According to DFT-r2SCAN, scandium digermanide (ScGe2) (Cmcm, orthorhombic) has a highest phonon energy ħω_max of 34 meV.